Simulation summary

[DFT (PBE)] TaTiN2 [R-3m, #166]: bulk modulus B0 = 297 GPa